r²SCAN predicts that Y₄N₂Te₂S [C2/m] (at 300 K) has a κL of 4.4 W/m-K, a phonon thermal conductivity of the isotopically pure crystal of 4.4 W/m-K, a κ_lat (grain size 100 nm) of 3.1 W/m-K, a lattice contribution to the thermal diffusivity of 2.9 mm²/s, a volumetric specific heat at constant volume of 1.51 MJ/(m³ K) and a heat-capacity-weighted phonon–phonon linewidth in per cent of frequency of 1.4. r²SCAN predicts that monoclinic GaAlO₃ [C2/m] has a mean static relative permittivity εs of 9.5, an average polar phonon energy of 85 meV and an average phonon energy of 56 meV. r2SCAN+SOC predicts that hole transport in PdF₄ [Fdd2] (remark: The undoped crystal's own electrons and holes change the coefficient by 10 μV/K or more up to 10¹⁹ per cm³ at 900 K, and the second set's often at heavier doping and lower temperature too. Those values hang on the gap, and on giving electrons and holes the same relaxation time. r2SCAN usually makes a gap too narrow. HSE06 gives these bands a gap of 2.97 eV; The holes are so heavy that they may hop rather than move in bands, which the calculation assumes) has a 300 K Seebeck coefficient when doped to 1e+18 carriers per cubic centimeter of 778 uV/K, a 300 K Seebeck coefficient when doped to 1e+19 carriers per cubic centimeter of 580 uV/K, a 300 K Seebeck coefficient when doped to 1e+20 carriers per cubic centimeter of 383 uV/K and a 300 K Seebeck coefficient when doped to 1e+21 carriers per cubic centimeter of 196 uV/K. r2SCAN+SOC gives SnNb3S6 [P63/mcm] (remark: The undoped crystal's own electrons and holes change the coefficient by 10 μV/K or more up to 10²¹ per cm³ at 300 K, up to 10²¹ at 600 K and up to 10²¹ at 900 K, and the second set's often at heavier doping and lower temperature too. Those values hang on the overlap, and on giving electrons and holes the same relaxation time. r2SCAN can close a real gap. HSE06 gives these bands no gap) a number density of carriers of each sign without doping at 300 K of 2.9e+21 cm⁻³, a number density of carriers of each sign without doping at 600 K of 2.9e+21 cm⁻³ and a number density of carriers of each sign without doping at 900 K of 2.9e+21 cm⁻³. In the lab, Ni3Sn4 (C2/m) shows a thermal conductivity of 19.6 W/(m K) (293 K). r²SCAN gives Ni3Sn4 [C2/m] (at 300 K) (remark: metallic, and in good metals electrons carry most of the heat; the lattice part leaves out scattering by electrons, so may be too high) an electronic heat conductivity λe at 300 K by the Wiedemann–Franz–Lorenz law of 56 W/m-K, a κL of 3.9 W/m-K, a phonon thermal conductivity of the isotopically pure crystal of 4.0 W/m-K, a κ_lat (grain size 100 nm) of 2.8 W/m-K, a lattice contribution to the thermal diffusivity of 1.8 mm²/s, a volumetric specific heat at constant volume of 2.24 MJ/(m³ K) and a heat-capacity-weighted phonon–phonon linewidth in per cent of frequency of 1.7. r2SCAN+SOC predicts that CB electrons in PbB₄O₇ [Pmn2₁] has a (PF/τ)_max (300 K) of 3.6 ×10¹⁰ W/(m K² s), a (PF/τ)_max (600 K) of 8.5 ×10¹⁰ W/(m K² s) and a (PF/τ)_max (900 K) of 12 ×10¹⁰ W/(m K² s). HSE06+SOC gives electrons in Bi2ScAlO6 [P21/c] a (PF/τ)_max (300 K) of 17 ×10¹⁰ W/(m K² s), a (PF/τ)_max (600 K) of 36 ×10¹⁰ W/(m K² s) and a (PF/τ)_max (900 K) of 46 ×10¹⁰ W/(m K² s). r²SCAN gives CdZnSeS [P3m1] (remark: signs depend on the cell's orientation) an e15 of -0.12 C m⁻², an e22 of 0.28 C m⁻², an e31 of -0.10 C m⁻² and an e33 of 0.16 C m⁻². r²SCAN predicts that SmAg₂In [Fm3̄m] (remark: without LO-TO splitting) has a highest Γ-point phonon frequency of 134 cm-1. r2SCAN and HSE06 gives MnGa₂SeS₃ [P1] an ion-clamped dielectric constant of 5.36, an ε0 − ε∞ of 2.97, a n of 2.32, a birefringence δ of 0.029, a sub-gap reflectivity R of 0.157 and an electronic polarizability of 22.5 Å³ per formula unit. r²SCAN gives chalcopyrite AgAlS₂ [I4̄2d] (at 300 K) a frequency at 50% cumulative lattice thermal conductivity of 35 cm-1 and a frequency at 90% cumulative lattice thermal conductivity of 316 cm-1. HSE06+SOC predicts that CB electrons in Ga₂Te₅ [I4/m] has a 300 K Seebeck coefficient when doped to 1e+18 carriers per cubic centimeter of -441 uV/K, a 300 K Seebeck coefficient when doped to 1e+19 carriers per cubic centimeter of -252 uV/K, a 300 K Seebeck coefficient when doped to 1e+20 carriers per cubic centimeter of -110 uV/K and a 300 K Seebeck coefficient when doped to 1e+21 carriers per cubic centimeter of -52 uV/K. r²SCAN gives Ca₂Ge₇O₁₆ [P4̄b2] a vib. free energy (50 K) of 78 meV per atom, a vib. free energy (100 K) of 76 meV per atom, a vib. free energy (200 K) of 69 meV per atom, a vib. free energy (298 K) of 55 meV per atom, a vib. free energy (600 K) of -21 meV per atom and a vib. free energy (1000 K) of -177 meV per atom. r2SCAN+rVV10 gives KNdTe4 [P4/nbm] (remark: 4f levels left out) an E above hull of 0.0 meV per atom, a calculated density of 5.54 g/cm³ and a ΔHf (incl. SOC) of -1.127 eV atom⁻¹. r2SCAN+rVV10 predicts that rock-salt PuTe has a density of states at the Fermi energy including spin-orbit interaction of 1.00 per eV per atom. r2SCAN+U predicts that Ga2V2O7 [C2/c] (at 600 K) has an intragranular κ_lat along the a axis (grain size 100 nm) of 2.1 W/m-K, a phonon thermal conductivity in the b direction inside one 100 nm grain of 1.9 W/m-K and a lattice thermal conductivity along the c axis within a single 100 nm grain of 2.1 W/m-K. r2SCAN+SOC predicts that CB electrons in Mg₃V₂O₈ [Cmce] (remark: The electrons are so heavy that they may hop rather than move in bands, which the calculation assumes) has a 600 K Seebeck coefficient when doped to 1e+18 carriers per cubic centimeter of -828 uV/K, a 600 K Seebeck coefficient when doped to 1e+19 carriers per cubic centimeter of -630 uV/K, a 600 K Seebeck coefficient when doped to 1e+20 carriers per cubic centimeter of -432 uV/K and a 600 K Seebeck coefficient when doped to 1e+21 carriers per cubic centimeter of -236 uV/K. r²SCAN predicts that KPrF4 [Pnma] has a nearest-neighbour Pr–F distance of 2.33 Å and a nearest-neighbour K–F distance of 2.60 Å. r2SCAN+SOC gives hole transport in Y₃Cu₃Sb₄ [I4̄3d] (remark: The undoped crystal's own electrons and holes change the coefficient by 10 μV/K or more up to 10¹⁹ per cm³ at 600 K and up to 10²⁰ at 900 K, and the second set's often at heavier doping and lower temperature too. Those values, of which some even have their sign reversed, hang on the gap, and on giving electrons and holes the same relaxation time. r2SCAN usually makes a gap too narrow. HSE06 gives these bands a gap of 0.51 eV) a 900 K Seebeck coefficient when doped to 1e+18 carriers per cubic centimeter of -86 uV/K, a 900 K Seebeck coefficient when doped to 1e+19 carriers per cubic centimeter of 4 uV/K, a 900 K Seebeck coefficient when doped to 1e+20 carriers per cubic centimeter of 266 uV/K and a 900 K Seebeck coefficient when doped to 1e+21 carriers per cubic centimeter of 119 uV/K. HSE06 gives hole transport in TlTbS₂ [R3̄m] a 600 K Seebeck coefficient when doped to 1e+18 carriers per cubic centimeter of 456 uV/K, a 600 K Seebeck coefficient when doped to 1e+19 carriers per cubic centimeter of 262 uV/K and a 600 K Seebeck coefficient when doped to 1e+20 carriers per cubic centimeter of 102 uV/K. r2SCAN+rVV10 gives LiBaAs [P6̄m2] (at 600 K) an intragranular κ_lat along the a axis (grain size 100 nm) of 1.4 W/m-K, a phonon thermal conductivity in the b direction inside one 100 nm grain of 1.4 W/m-K and a lattice thermal conductivity along the c axis within a single 100 nm grain of 1.6 W/m-K. r2SCAN+SOC predicts that electrons in Cs2PdI2Br4 [I4/mmm] (remark: The undoped crystal's own electrons and holes change the coefficient by 10 μV/K or more up to 10¹⁸ per cm³ at 600 K and up to 10¹⁹ at 900 K, and the second set's often at heavier doping and lower temperature too. Those values hang on the gap, and on giving electrons and holes the same relaxation time. r2SCAN usually makes a gap too narrow. HSE06 gives these bands a gap of 1.02 eV) has a (PF/τ)_max (300 K) of 15 ×10¹⁰ W/(m K² s), a (PF/τ)_max (600 K) of 42 ×10¹⁰ W/(m K² s) and a (PF/τ)_max (900 K) of 63 ×10¹⁰ W/(m K² s). r2SCAN+U gives BaCuFeF7 [Cc] a phonon cutoff frequency of 593 cm-1, a frequency of the uppermost LO branch as q → 0 of 593 cm-1, a mean phonon frequency of 254 cm-1, a Debye temperature from the mean phonon frequency of 487 K, a largest frequency gap in the phonon band structure of 0 cm-1 and a zero-point energy of 47.2 meV per atom. HSE06+SOC gives hole transport in InGeO₃ [C2/c] a 300 K Seebeck coefficient when doped to 1e+18 carriers per cubic centimeter of 626 uV/K, a 300 K Seebeck coefficient when doped to 1e+19 carriers per cubic centimeter of 428 uV/K, a 300 K Seebeck coefficient when doped to 1e+20 carriers per cubic centimeter of 240 uV/K and a 300 K Seebeck coefficient when doped to 1e+21 carriers per cubic centimeter of 102 uV/K.